DFT results

Compound, Symmetry, System, Functional, Cell volume per atom [Å³ per atom]
Ag2Li2PF, "P4mm, #99", at 10 GPa, LDA, 12